formula  space group  theory  E_f [eV atom⁻¹]
In2AsSeBr  Cmc2_1, no. 36  HSE  -0.6